DFT results

Compound, Symmetry, System, Method, Remark, Result
the gas-phase dissociative ionization e⁻ + HCOCl → ClCO⁺ + H + 2 e⁻, -, -, B2GP-PLYP-D3(BJ)//ωB97X-D3(BJ), not checked against measurements, thermochemical reaction threshold ΔE(0 K) 12.08 eV
InNi2Sc, "Fm-3m, #225", -, DFT (r2SCAN), not checked against measurements, ρλ at constant λ 9.19 ×10⁻¹⁶ Ω m²
the aqueous cleavage of the Si-O bond of Si(OH)2F-OSiH3 (a cluster model of SiO2) by HCl, -, "3 further explicit waters, etchant at 1 mol/L, its parts already together, an alternative to the lowest path found, associative path", LC-ωPBE-D3(BJ)/SMD//B3LYP-D4, this method missed its lab check, "free energy of activation ΔG_act (25 °C, max. rise from reactants or any prior minimum) 92.2 kJ/mol"
nitrogen incorporated in place of oxygen in an amorphous In-Ga-O network (In-to-Ga ratio of 1 to 2), -, at an O site with original bond lengths of 1.94 and 1.97 Å (Ga–O) and 2.19 Å (In–O), HISS, "a learned potential made the glass; not checked against measurements, and a related check on crystals missed; one site in one model", "O-vacancy filling reaction energy vs. ½N2 (q_empty = 0, q_filled = -1, EF at CBM, favorable below zero) -0.19 eV; O-vacancy filling reaction energy vs. ½N2 (q_empty = +2, q_filled = -1, EF at CBM, favorable below zero) -0.33 eV"
sapphire (Al2O3), -, "Sn_Al, charge 0, spin 1/2, about C3 symmetry, nucleus: Al with 6 O at 1.85 to 1.97 Å, 3.67 Å from the atom with the most spin, mean of 3 alike", DD-PBE0 on HSE06 geometries, this charge is never the stable one, aluminum-27 nuclear quadrupole coupling eQV_zz/h 2.32 MHz; Voronoi spin population of the atom 0.001 electrons
gaseous GaF2I, -, name: difluoroiodogallium, r2SCAN-D4//ωB97X-D3(BJ), "not checked against measurements; probably a little low, as the bonds to iodine come out too short", E(neutral) − E(anion) with both at the neutral equilibrium geometry 0.76 eV; anion VDE 3.13 eV
bixbyite In2O3, Ia-3, "W on In's site, charge +3, on the In site with 6 O at 2.13 to 2.23 Å, atom: O with 1 W at 1.88 Å and 3 In at 2.32 to 2.43 Å, 1.9 Å from the defect", HSE06 ΔSCF on r2SCAN geometries, such values missed their lab check, binding-energy shift of the O 1s photoemission peak from its position in the defect-free material 2.06 eV
monoclinic (P21/c) HfO2 with Ga on 9.38% of the cation sites and P on 9.38% of the cation sites, -, "stress-free, one quasi-random Hf26Ga3P3O64 cell", r2SCAN+rVV10, -, "Z*(Ga), mean 3.45 e; Z*(Hf), mean 5.09 e; Z*(P), mean 4.07 e; Z*(O), mean -2.42 e"
the reaction PH3* → PH2* + H* on Si-terminated Mo3Si(110), -, -, r2SCAN+rVV10//rev-vdW-DF2, not checked against measurements, reaction energy at infinite separation of the adsorbed species 0.19 eV
bare Co(0001), -, "C atom (in C7H10Pt; bonded to H and 2 C; one of 2 alike) of reacted Pt(MeCp)Me3 (split into C7H10Pt (on Co) and 2 × CH3 (on Co)), coverage 1.19 per nm²", r2SCAN ΔSCF on r2SCAN+rVV10 geometries, not checked against measurements; other products may be lower, "core-level C 1s binding-energy shift (relative to C bonded to H, 2 C and Pt in gaseous Pt(MeCp)Me3, 1.42, 1.43 and 2.33 Å from its heavy neighbours, after adding the adsorbate-free surface's work function) -1.31 eV; initial-state part of the C 1s shift (relative to C bonded to H, 2 C and Pt in gaseous Pt(MeCp)Me3, 1.42, 1.43 and 2.33 Å from its heavy neighbours, after adding the adsorbate-free surface's work function) 0.88 eV; final-state (screening) part of the C 1s shift (relative to C bonded to H, 2 C and Pt in gaseous Pt(MeCp)Me3, 1.42, 1.43 and 2.33 Å from its heavy neighbours, after adding the adsorbate-free surface's work function) -2.19 eV"
"reaction intermediate of MoO2I2 + BH3 → MoH(O)2I + BH2I (ligand exchange, gas phase)", -, "singlet, whose only reacting bonds are the old Mo-I and the new Mo-H, off the path", ωB97X-D3(BJ), -, Mo–I separation for the bond that undergoes scission in the reaction 2.62 Å; Mayer bond order of the reaction's scissile Mo–I bond 1.15; B–H separation for the bond that undergoes scission in the reaction 4.35 Å; Mayer bond order of the reaction's scissile B–H bond 0.00; molybdenum–hydrogen distance for the bond that the reaction forms 1.66 Å; bond order (Mayer) of the Mo–H bond formed on going from reactants to products 0.88
gaseous TiMeF3, -, name: trifluoro(methyl)titanium, CCSD(T)//ωB97X-D3(BJ), not checked against measurements, vertical IE 11.25 eV; first adiabatic ionization energy 10.33 eV; E(neutral) − E(anion) with both at the neutral equilibrium geometry 0.48 eV; electron affinity E(optimized neutral) − E(optimized anion) 1.28 eV; anion VDE 2.00 eV